{"formula": "free-standing ZrO₂ slab (parent phase: polar orthorhombic Pca21, orientation: (001), cation layers: 6)", "case": "polar axis c, with 1 × (3 O replaced by 2 N) on each face per 27 Å² cell, faces named by its polarization as cut", "xc": "one-shot HSE06 on r2SCAN+rVV10 orbitals and geometries", "remark": "not checked against measurements", "ΔE_bulk of the parent phase relative to the m-phase (P21/c) [meV per cation]": 62.4}
{"formula": "free-standing HfO₂ slab (parent phase: polar orthorhombic Pca21, orientation: (011), cation layers: 8)", "case": "c-axis polarization, NH-for-O substitution on both sides of the slab (3 per side, cell area 37 Å²)", "xc": "LDA on r2SCAN+rVV10 geometries", "remark": "not checked against measurements", "ΔE_bulk of the parent phase relative to the m-phase (P21/c) [meV per cation]": 48.6}
{"formula": "free-standing Hf₀.₅Zr₀.₅O₂ slab (parent phase: polar orthorhombic Pca21, orientation: (111), cation layers: 5)", "case": "c as the polar axis, Hf layers alternating with Zr layers, each surface carrying 1 adsorbed NH₃ per 45 Å²", "xc": "LDA on r2SCAN+rVV10 geometries", "remark": "not checked against measurements", "ΔE_bulk of the parent phase relative to the m-phase (P21/c) [meV per cation]": 43.3}